Calculated properties

HSE03 predicts that the (101) surface of Hf4ZnGa (space group P4/mcc) (8.1 Å film) has a calculated band gap of 0.00 eV. r²SCAN gives a (110) slab of Y-Cu-In compound Y4CuIn (space group P21/m) (slab thickness = 8.3 Å) a mean distance to the nearest neighbour of 2.883 Å, a distance between the film's outermost nuclei of 7.085 Å and a shortest distance between two atoms of 2.677 Å. TM predicts that the (010) LaTaN2O surface (space group P21/m) (slab thickness = 3.9 Å) has an ionization energy of 4.17 eV. GAM predicts that neutral V_In (next to 1 In and 3 Te) in InGaSTe (space group Pm) (calculated in a cell of 32 atoms) has a largest spin moment on one atom of 0.127 μB. HSE06 predicts that orthorhombic erbium chromite has a largest spin moment on one atom of 2.974 μB. Experiment gives it an ordered moment of 5.2 μB (for Er, 4.2 K). PBEsol+D3(BJ) predicts that In5SbTe9 (space group P31m) (remark: doubtful: it includes the strain energy of another functional's geometry) has an energy of mixing from Sb2Te3 and In2Te3 in the P-3m1 structure of -4.947 meV/atom. r²SCAN gives neutral V_Rb in Cs-Rb-Ca-Bi compound CsRbCa2Bi2 (space group P4mm) (calculated in a cell of 24 atoms) a largest shift of a host atom of 0.108 Å. PBEsol predicts that the Ca-La-Pd compound Ca3LaPd4 (space group P4/mmm) has a density of states within about 0.4 eV of the Fermi level of 0.382 states/eV per atom. HSE06 predicts that neutral Li_Ti (6-fold site) in lithium iron titanium oxide LiFeTi2O6 (space group R3) (pure-element reservoirs, 40-atom supercell) (remark: not the ground state; doubtful: it includes the strain energy of another functional's geometry) has a formation energy of 10.92 eV. PET-OMat-S (machine-learned potential) predicts that the Mg-Pt-Pd-Ag compound Mg4Pt2PdAg (space group R-3m) has an elastic constant C44 of 23.13 GPa, a Poisson's ratio (Hill average) of 0.385, a longitudinal speed of sound in a polycrystal of 3.816 km/s, a transverse speed of sound in a polycrystal of 1.649 km/s and an elastic Debye temperature of 217.7 K. PBEsol+D3(BJ) gives the (10-10) surface of In2PSb (space group P-3m1) (6.9 Å film) (remark: doubtful) a density of states within about 0.2 eV of the Fermi level of 0.326 states/eV per atom. HSE06 gives Sr2Ga2Ge (space group C2/m) (remark: doubtful: it includes the strain energy of another functional's geometry) a formation energy of -0.52 eV/atom. PBEsol gives the (100) BaMnAs2O8 surface (space group C2/m) (slab thickness = 8.1 Å) (remark: not the ground state) an electron affinity of 6.12 eV. rMS-RPBEl gives neutral O_i in Hf-Rh-Cu compound HfRh2Cu (space group P4/mmm) (calculated in a cell of 32 atoms) a density of states within about 0.4 eV of the Fermi level of 0.737 states/eV per atom. HSE06 gives Zr2TiCN2 (space group P3m1) a density of states within about 0.4 eV of the Fermi level of 0.259 states/eV per atom. PBEsol gives the hafnium tantalum niobium germanide Hf2TaNbGe2 (space group Immm) a density of states within about 0.2 eV of the Fermi level of 0.473 states/eV per atom.